compound & case & method & remark & formation energy relative to monoclinic P21/c bulk and gas-phase H$_{2}$O at 0 K [meV per cation] & relative energy of the parent bulk polymorph, referenced to bulk monoclinic P21/c [meV per cation] \\
\hline
a free-standing (001) film of 6 cation layers cut from monoclinic (P21/c) Hf0.5Zr0.5O2 & Hf and Zr in alternate planes, with 2 H2O taken up on each face per 27 Å² cell & LDA on r²SCAN+rVV10 geometries & not checked against measurements & -109.8 & 0.3 \\